Calculated properties

[r²SCAN+rVV10] LiBH4·H2O (P21/c, No. 14): elastic constant C44 = 8.2 GPa, elastic constant C55 = 7.1 GPa, elastic constant C66 = 5.4 GPa, elastic constant C15 = 6.4 GPa, elastic constant C25 = 3.5 GPa, elastic constant C35 = 0.5 GPa
[r2SCAN] Sr5Ta4O15 (P-3c1, No. 165): shear modulus of elasticity = 72.7 GPa, elastic modulus (E) = 186 GPa, Poisson ratio (ν) = 0.28, crystallographic density Dx = 7.27 g/cm³, incompressibility K = 135 GPa, Ranganathan–Ostoja-Starzewski anisotropy index = 0.29
[r2SCAN] BaAu2ZnSn (I-4m2): N_5d(EF) of Ba in states/(eV·Ba atom) = 0.61, N_5d(EF) of Au in states/(eV·Au atom) = 0.079, N_3d(EF) of Zn in states/(eV·Zn atom) = 0.006, N_5s(EF) of Sn in states/(eV·Sn atom) = 0.041, N_5p(EF) of Sn in states/(eV·Sn atom) = 0.63
[r²SCAN+rVV10] La6BiAs2Te3 (C2/m): mean La Bader volume = 24.3 Å3, mean Bi Bader volume = 43.8 Å3, mean As Bader volume = 36.6 Å3, mean Te Bader volume = 43.3 Å3
[r2SCAN] Na6Au7Cd16 (Fm-3m): average QTAIM charge of Na = 0.80 e, average QTAIM charge of Au = -0.98 e, average QTAIM charge of Cd = 0.13 e
[r2SCAN] C9H7NaO7 (P-1, No. 2): r2SCAN Eg w/o SOC = 3.45 eV
[r²SCAN+rVV10] La4InBiO (Cmcm, No. 63): density of states at the Fermi energy including spin-orbit interaction = 0.68 per eV per atom
[r2SCAN] Ca3ScAl8 (R3m, No. 160): Re εr at 633 nm wavelength = 1.1, imaginary part of the relative permittivity at 633 nm = 21